With r2SCAN, we obtain for BaAl4O7 [C2/c] a calculated largest gap near EF of 4.348 eV and a calculated gap between the highest occupied and lowest unoccupied levels of 4.348 eV.
With r2SCAN, we obtain for a Ge substitutional on As in LiSeAsS [#8] (1/8 substitution) a calculated largest gap near EF of 0.457 eV and a calculated gap between the highest occupied and lowest unoccupied levels of 0.000 eV.